DFT results

According to B2GP-PLYP-D3(BJ)//ωB97X-D3(BJ), the reaction LuBr(g) → Lu(g) + Br(g) (remark: not checked against measurements; includes a large, rough spin-orbit shift; an atom's spin-orbit lowering may be too small) has a bond dissociation energy at 0 K of 5.06 eV. At the PBE0-D3(BJ)//ωB97X-D3(BJ) level, the gas-phase dissociation GaMe3(NCMe) → GaMe3 + MeCN (NCMe: acetonitrile) (remark: not checked against measurements) shows a bond dissociation energy at 0 K of 0.43 eV. At the PBE0-D3(BJ)//ωB97X-D3(BJ) level, the reaction W(CF3)Cl5(g) → W(CF3)Cl4(g) + Cl(g) (remark: not checked against measurements) shows a bond dissociation energy at 0 K of 2.22 eV. At the PBE0-D3(BJ)//ωB97X-D3(BJ) level, the gas-phase dissociation AlH3(NEtMe2) → AlH3 + NEtMe2 (remark: not checked against measurements) shows a bond dissociation energy at 0 K of 1.35 eV. According to CCSD(T)//ωB97X-D3(BJ), the reaction MoF5Cl(g) → MoF5(g) + Cl(g) (remark: not checked against measurements; some of this molecule's thresholds have a large triples correction) has a bond dissociation energy at 0 K of 2.03 eV. According to PBE0-D3(BJ)//ωB97X-D3(BJ), the gas-phase dissociation Al(iPr)Cl → AlCl + iPr (remark: not checked against measurements) has a bond dissociation energy at 0 K of 1.12 eV. According to PBE0-D3(BJ)//ωB97X-D3(BJ), the loss of CO from RhH(CO) to give RhH in the gas phase (remark: not checked against measurements) has a bond dissociation energy at 0 K of 2.09 eV. At the CCSD(T)//ωB97X-D3(BJ) level, the gas-phase dissociation dmae → (CH3)2NCH2CHO + H (parent molecule: 2-dimethylaminoethoxyl radical) (remark: not checked against measurements) shows a bond dissociation energy at 0 K of 0.70 eV. At the ωB97M-V//ωB97X-D3(BJ) level, the gas-phase dissociation TaCl4(OSiMe3) → TaCl4 + OSiMe3 (remark: not checked against measurements) shows a bond dissociation energy at 0 K of 4.84 eV. According to ωB97M-V//ωB97X-D3(BJ), the gas-phase dissociation Ru(allyl)I(CO) → RuI(CO) + allyl (remark: not checked against measurements; a ground state's spin is unsure) has a bond dissociation energy at 0 K of 3.16 eV. At the ωB97M-V//ωB97X-D3(BJ) level, the loss of OH from GeF2(OH) to give GeF2 in the gas phase (remark: not checked against measurements) shows a bond dissociation energy at 0 K of 1.83 eV. At the ωB97M-V//ωB97X-D3(BJ) level, the gas-phase dissociation Mo(NtBu)2H → Mo(NtBu)H + NtBu (remark: not checked against measurements; the double hybrid and the other functionals disagree) shows a bond dissociation energy at 0 K of 4.67 eV. At the B2GP-PLYP-D3(BJ)//ωB97X-D3(BJ) level, the loss of NH2 from CoCl(NH2) to give CoCl in the gas phase (remark: not checked against measurements; an electronic state is unsure; spin-contaminated) shows a bond dissociation energy at 0 K of 3.75 eV. At the r2SCAN-D4//ωB97X-D3(BJ) level, the gas-phase dissociation GaMe2(PH3) → GaMe(PH3) + CH3 (remark: not checked against measurements) shows a bond dissociation energy at 0 K of 1.68 eV. According to CCSD(T)//ωB97X-D3(BJ), the reaction CF3CHF(g) → CF3CH(g) + F(g) (parent molecule: 1,2,2,2-tetrafluoroethyl radical) (remark: not checked against measurements) has a bond dissociation energy at 0 K of 5.12 eV. According to B2GP-PLYP-D3(BJ)//ωB97X-D3(BJ), the gas-phase dissociation Ni(O)H → NiO + H (remark: not checked against measurements; a ground state's spin is unsure; spin-contaminated) has a bond dissociation energy at 0 K of 2.39 eV. According to ωB97M-V//ωB97X-D3(BJ), the gas-phase dissociation CFBr2I → CFBr2 + I (remark: not checked against measurements) has a bond dissociation energy at 0 K of 1.82 eV. According to B2GP-PLYP-D3(BJ)//ωB97X-D3(BJ), the gas-phase dissociation Ru(O)H → RuO + H (remark: not checked against measurements) has a bond dissociation energy at 0 K of 2.68 eV. According to ωB97M-V//ωB97X-D3(BJ), the reaction CF2=CH(g) → CF2C(g) + H(g) (parent molecule: 2,2-difluorovinyl radical) (remark: not checked against measurements) has a bond dissociation energy at 0 K of 4.28 eV. At the PBE0-D3(BJ)//ωB97X-D3(BJ) level, the loss of N2 from Rh(CO)(N2) to give Rh(CO) in the gas phase (remark: not checked against measurements) shows a bond dissociation energy at 0 K of 0.87 eV. According to PBE0-D3(BJ)//ωB97X-D3(BJ), the gas-phase dissociation TeEtF → TeF + C2H5 (remark: not checked against measurements) has a bond dissociation energy at 0 K of 2.21 eV. At the PBE0-D3(BJ)//ωB97X-D3(BJ) level, the reaction CdH2(g) → CdH(g) + H(g) (remark: not checked against measurements) shows a bond dissociation energy at 0 K of 2.92 eV. At the B2GP-PLYP-D3(BJ)//ωB97X-D3(BJ) level, the gas-phase dissociation C2HF5 → CHF2CF2 + F (parent molecule: pentafluoroethane) (remark: not checked against measurements) shows a bond dissociation energy at 0 K of 5.27 eV. At the B2GP-PLYP-D3(BJ)//ωB97X-D3(BJ) level, the gas-phase dissociation Ru(allyl)I(CO)2 → Ru(allyl)(CO)2 + I (remark: not checked against measurements) shows a bond dissociation energy at 0 K of 2.29 eV.